DFT results

According to PBE, a HfMoC(11-20) slab (P3m1) (thickness t = 4.7 Å) has an electronic density of states near the Fermi level (within about 0.2 eV) of 0.632 states/eV per atom.
According to r2SCAN, a neutral Te vacancy (next to 1 Cd and 3 Hg) in CdHgTe2 (P3m1) (36-atom cell, from the pure elements) (remark: doubtful: it includes the strain energy of another functional's geometry) has an E_f of 1.99 eV.
According to PBE, a CoNi2Si6(11-20) slab (P-3m1) (thickness t = 5.6 Å) (remark: doubtful) has an electronic density of states near the Fermi level (within about 0.2 eV) of 0.483 states/eV per atom.
At the PBEsol level, the point defect F_O in SnSiO4 (I-4) (with 5% fluorine) (remark: doubtful) shows a maximum spin magnetic moment on a single atom of 0.114 μB.
According to PBE+D3(BJ), the point defect Cu_i^× in SnPtSSe3 (P3m1) (supercell of 24 atoms) has an electronic density of states near the Fermi level (within about 0.4 eV) of 0.240 states/eV per atom.
At the rSCAN level, a (010)-oriented film of cobalt monoboride (thickness of about 11 Å, with substitution of the outermost B by P) shows an electronic density of states near the Fermi level (within about 0.2 eV) of 0.696 states/eV per atom.
According to PBE+D3(BJ), CuClBr (Cm) has a length of lattice vector a of 7.076 Å, a unit-cell parameter b of 3.383 Å, a cell parameter along the c axis of 6.586 Å, a D_calc of 4.333 g cm⁻³, an average nearest-neighbor distance of 2.332 Å and a β angle of the conventional unit cell of 119.6 °.
At the PBE+D3(BJ) level, the point defect Sn_Zr^× in ZrSnSe4 (C2/m) (supercell of 36 atoms) (remark: doubtful) shows an electronic density of states near the Fermi level (within about 0.4 eV) of 0.250 states/eV per atom.
According to RPBE, an α-cristobalite silica(001) slab (P41212) (thickness t = 7.1 Å) has a calculated Eg of 3.57 eV. Experiment gives bulk SiO2 (quartz, P3121) a band gap of 9.0 eV (approximate).
According to PBEsol, a TiWAsP(010) slab (Imm2) (thickness t = 9.9 Å) has a WF of 4.58 eV.
According to PBE, GaAl5Sb5As (Pmm2) has a hole conductivity effective mass (directional harmonic mean) of 0.260 m₀ and an energy relative to the composition-weighted average of GaAl5As6 and GaAl5Sb6 in their Pmm2 forms of 10.18 meV atom⁻¹.
At the SCAN level, a rock-salt barium selenide(110) slab (thickness t = 13.9 Å) shows an ionization potential (IP) of 4.03 eV. As measured, BaSe (cubic, Fm-3m) has an ionisation energy of 4.7 eV (298 K, photoelectric threshold).
According to PBEsol, a Ti2SeS(100) slab (Imm2) (thickness t = 4.9 Å) has an average nearest-neighbor distance of 2.453 Å, a film thickness t from the outermost nuclear positions of 4.082 Å and a smallest interatomic separation of 2.404 Å.
At the PBEsol level, the point defect V_Sb^× (site 2 of 6) in GaAl5Sb6 (Cm) (36-atom supercell, referenced to the pure elements) (remark: doubtful) shows an E_f of 3.22 eV.
At the r2SCAN level, Zn4S3Se (Pmm2) shows a CBM effective mass of 0.18 m₀.
According to LDA, a sodium antimonite(001) slab (C2/c) (thickness t = 10.9 Å) has an ionization potential (IP) of 5.04 eV.
According to LDA, an InGaSb2(11-20) slab (P3m1) (thickness t = 8.9 Å) (remark: doubtful: it includes the strain energy of another functional's geometry) has a specific surface energy of 0.47 J m-2.
According to PBE, a (110)-oriented film of zirconium carbide (thickness of about 8 Å, with substitution of the outermost Zr by Nb) has a WF of 4.23 eV.
At the PBE level, a hafnium silicate(010) slab (Cmmm) (thickness t = 9.8 Å) (remark: doubtful: it includes the strain energy of another functional's geometry) shows a specific surface energy of 1.48 J m-2.
According to SevenNet-0 (machine-learned potential), the point defect V_O^× (next to 4 Zn) in MgZn2O3 (I-4m2) (30-atom supercell, referenced to the pure elements) has an E_f of 4.57 eV.
At the r2SCAN level, the (10-10) surface of wurtzite BP (P63mc) (8.3 Å film) shows an ionization potential (IP) of 5.28 eV.
According to EAM (force field), a Fe2CoAl(110) slab (P4/mmm) (thickness t = 5.7 Å) has a specific surface energy of 1.56 J m-2.
According to MACE-MPA-0+D3(BJ) (machine-learned potential), Hg7Se2Te5 (Cm) has a Hill shear modulus of 12.10 GPa, a polycrystalline Young's modulus (Hill) of 32.90 GPa, a highest Gamma-point phonon wavenumber of the calculated cell of 150.4 cm^-1, a Poisson's ratio (Voigt–Reuss–Hill average) of 0.360, a longitudinal sound speed in the polycrystalline material of 2.673 km/s and a speed of sound (shear waves, polycrystal) of 1.250 km/s.
At the PBE+D3(BJ) level, a 2D slab of Sb2Se2Te (R3m) (N = 3 layers) (remark: doubtful) shows an EA of 5.29 eV.